Simulation summary

| crystal | space group | case | method | remark | result |
|---|---|---|---|---|---|
| tetragonal germania | - | Os(Ge) defect, charge 0, spin 1, about D2h symmetry, nucleus: O with 2 Ge at 1.86 to 1.89 Å and 1 Os at 1.97 Å, 1.97 Å from the atom with the most spin, mean of 4 alike | HSE06 | - | smallest-magnitude principal value of the ¹⁷O hyperfine tensor 3.38 MHz; principal component of A(¹⁷O) with the second-largest magnitude 4.11 MHz; ¹⁷O HFC principal value Aii (greatest in magnitude) -16.6 MHz; core contribution to the ¹⁷O Fermi contact term 4.99 MHz |
| interstitial O atom near the interface of a Si₄O₅N₂ layer on Si(001) | - | 5.4 Å into the Si from interface 1, bonded to 2 Si at charge 0 | HISS | one site in one model; shallow levels aren't counted | stable defect charge state q from VBM to CBM of Si 0.00 e |
| Zr | P63/mmc | Sc on Zr's site | r2SCAN | not checked against measurements | heat of solution of Sc from bulk scandium -0.16 eV |
| (2×2)-O_fcc/Ir(111) at θ_O = 0.25 | - | C atom (bonded to O and 3 C) of intact adsorbed tBuOH, at a coverage of 0.98/nm² | RPBE ΔSCF on r2SCAN+rVV10 geometries | its lab check passed, but had no case like this | C 1s binding energy (referenced to the Fermi level, calibrated to one measured line) 286.30 eV |
| initially bare amorphous HfO2, after adsorbing 15.1 HF per nm² | - | 1.20 nm² cell | r2SCAN+rVV10 | a rebuilt layer, which a real surface needn't reach; from a provisional projection; one patch of a glass that a learned potential made | average ICOHP per intact Hf–O backbond prior to modification, for raised surface Hf coordinated to 6 added F -3.96 eV; ICOHP on the modified surface averaged over the intact backbonds to O neighbors of a raised surface Hf bearing 6 added F -4.27 eV |
| corundum (aluminum oxide) | - | Sc(Al) defect, charge +1, spin 1/2, about C1 symmetry, nucleus: Al with 5 O at 1.78 to 1.97 Å, 2.4 Å from the atom with the most spin | DD-PBE0 on HSE06 geometries | the isotropic part lacks core polarization | isotropic hyperfine parameter a for ²⁷Al -13.2 MHz; axial part b of the aluminum-27 hyperfine interaction (A∥ = A_iso + 2b) 0.80 MHz |
| the gas-phase dissociative electron attachment e⁻ + MgH(NiPr2) → Mg(NiPr2) + H⁻ | - | - | r2SCAN-D4//ωB97X-D3(BJ) | not checked against measurements | thermodynamic threshold (T = 0 K) 2.20 eV |
| amorphous indium-zinc oxide (2:1 In:Zn) | - | Zn atom (bonded to 4 O at 1.94 to 2.03 Å), defect-free quenched configuration #4 | LAK on r2SCAN geometries | such values missed their lab check; a learned potential made the glass | ⁶⁷Zn quadrupole coupling C_Q (eQV_zz/h) 11.3 MHz |
| interstitial C close to the interfaces between SiO₂ and both polar basal faces of 4H-SiC (model 3) | - | distance 0.6 Å into a-SiO₂ from interface 2 with C-face 4H-SiC (000-1), bonding: 1 C + 1 O (q = +2), 1 C + 1 H + 1 O + 1 Si (q = -2) | HSE06 | one site in one model; includes a wider rearrangement of the stack; the defect moves or rebonds away from this site; a charge may be bound only by the small cell; this method missed its lab check | effective correlation energy U (negative for negative-U behavior), charge state -1 -0.91 eV |
| interstitial Y impurity in hydrogenated silicon carbonitride dielectric (amorphous SiCN:H, [H] = 21 at.%) | - | averaged over the lowest-energy site in each cell | PBEsol on r2SCAN geometries | not checked against measurements; the glass is a bond-switching model; the guest binds to a flaw of the glass in some cells | (3+/+) transition level above the valence band 0.49 eV; (+/0) donor level above the valence band 2.01 eV |
| bare monoclinic ZrO2(-111) | - | etch step *ZrBr + HBr(g) → *ZrBr-Br + H (on 1 O), where Br is shared with Zr (HBr splitting its H-Br bond; once the site has reacted with 1 HBr), 1.33 nm² cell | RPBE//r2SCAN+rVV10 | not checked against measurements; a barrierless path may exist; a higher saddle may lie on the way; the saddle covers only a later part of the step | barrier height above an intermediate 0.57 eV; relative energy of the transition state, with the separated reactants as zero 0.01 eV |
| Si_db + S (site back-bonded to three Si) near the interface of a HfO₂ film on a Si(001) substrate | - | 0.6 Å deep in Si, interface 1, top HfO₂/Si(001) interface | HISS | one site in one model; one charge is only metastable; a lower structure may be missing; the passivant also bonds to other atoms; the defect moves or rebonds away from this site; a nearby site is lower; a lower state of another sort isn't counted; includes a wider rearrangement of the stack; the same calculation in HSE06 missed its lab check | ε(+1/0) − E_VBM, Si -0.27 eV |